Formula, Theory, Shortest distance across [Å], Interface dipole [eV]
Pa-3 PdSb2(100) on Fm-3m RbH(100), r2SCAN+rVV10, 1.80, 2.03
ScS(100) [Fm-3m]/CaZn2As2(0001) [P-3m1] junction, r2SCAN+rVV10, 2.53, -0.740
Mg(0001) [P6_3/mmc]/Si3N4(10-10) [P6_3/m] junction, r2SCAN+rVV10, 2.05, -1.45
Au(111) [Fm-3m]/NaLuS2(0001) [R-3m] junction, r2SCAN+rVV10, 2.92, 2.12
Pt(110) [Fm-3m]/YSF(10-10) [P6_3/mmc] junction, r2SCAN+rVV10, 2.28, 0.725
Pd3Sn(100) [Pm-3m]/InGaAs2(100) [P-4m2] [zincblende (110)] junction, r2SCAN+rVV10, 2.45, 0.417
Au(111) [Fm-3m]/CsN3(100) [I4/mcm] junction, r2SCAN+rVV10, 2.43, 1.34
Ag(100) [Fm-3m]/ZnGa2O4(100) [Fd-3m] junction, r2SCAN+rVV10, 2.21, -1.40
CoSi(100) [P2_13]/BiF3(010) [Pnma] junction, r2SCAN+rVV10, 1.72, -0.652
NbAs(001) [I4_1md]/ZnO(11-20) [P6_3mc] junction, r2SCAN+rVV10, 2.21, -0.385
P63/mcm Zr5Ge3(10-10) on F-43m CdTe(110), r2SCAN+rVV10, 2.82, -0.716
P63/mmc Sm(0001) on Cmce Ba2PdF6(100), r2SCAN+rVV10, 2.17, -0.904
Sb(01-15) [R-3m]/SrS(100) [Fm-3m] junction, r2SCAN+rVV10, 3.37, 0.313
Y5Ge3(0001) [P6_3/mcm]/CaMg2Bi2(0001) [P-3m1] junction, r2SCAN+rVV10, 2.81, -0.231
TiAl3(101) [I4/mmm]/HfS2(0001) [P-3m1] junction, r2SCAN+rVV10, 2.28, -0.743
Pb(110) [Fm-3m]/ZrSiO4(110) [I4_1/amd] junction, r2SCAN+rVV10, 2.69, -0.414
LaRu2(111) [Fd-3m]/Mg2V2O7(001) [P-1] junction, r2SCAN+rVV10, 2.05, -1.53
TiB2(10-12) [P6/mmm]/NaTlO2(10-14) [R-3m] junction, r2SCAN+rVV10, 1.84, -0.383
Pt(100) [Fm-3m]/Sr2TiO4(001) [I4/mmm] junction, r2SCAN+rVV10, 2.16, 4.00
Al(111) [Fm-3m]/Te2O5(001) [P2_1] junction, r2SCAN+rVV10, 1.80, -1.89
Ta(110) [Im-3m]/MgWO4(010) [P2/c] junction, r2SCAN+rVV10, 2.15, 1.35
Ni3Ge(100) [Pm-3m]/PtS2(0001) [P-3m1] junction, r2SCAN+rVV10, 2.07, -0.395
Al(110) [Fm-3m]/LaOS(111) [Cmce] junction, r2SCAN+rVV10, 1.81, 1.98
"NiAl(110) [Pm-3m]/BaMg2P2(0001) [P-3m1] junction, fit 2", r2SCAN+rVV10, 2.38, 1.92
Zr3Al3C5(0001) [P6_3/mmc]/GeSe(100) [Pnma] junction, r2SCAN+rVV10, 2.52, -0.956
NiSi2(111) [Fm-3m]/AlInP2(112) [P-4m2] [zincblende (110)] junction, r2SCAN+rVV10, 2.26, -0.0354
LuMg(111) [Pm-3m]/MoTe2(0001) [P6_3/mmc] junction, r2SCAN+rVV10, 2.89, -1.27
P-3m1 Ta2C(0001) on I-42m Cu2ZnGeSe4(101), r2SCAN+rVV10, 2.56, 0.348
Ca(110) [Fm-3m]/YPtSb(110) [F-43m] junction, r2SCAN+rVV10, 2.73, -0.753
PtCoO2(01-12) [R-3m]/LuVO4(100) [I4_1/amd] junction, r2SCAN+rVV10, 1.85, -0.226
Sn(100) [I4_1/amd]/LaLuO3(100) [Pnma] junction, r2SCAN+rVV10, 2.18, 1.09
Cr(100) [Im-3m]/SrZrO3(100) [Pm-3m] junction, r2SCAN+rVV10, 2.08, 2.23